DFT results

Compound, Symmetry, System, Theory, G0W0 electron effective mass along the lightest direction [m₀], G0W0 electron effective mass along the heaviest direction [m₀], "Assured m*_DOS,e (G₀W₀) [m₀]", G₀W₀ conduction-band complexity factor, Assured Fermi surface complexity factor for electrons from G0W0
tetragonal double perovskite Sr₂CdWO₆, -, "start: r²SCAN, carriers: electrons", G₀W₀@r²SCAN, 1.90, 2.40, 3.02, 1.7, 1.6
ordered In₀.₅Al₀.₅Sb, No. 115, "start: r²SCAN, carriers: electrons", G₀W₀@r²SCAN, 0.09, 0.13, 0.08, 1.1, 0.9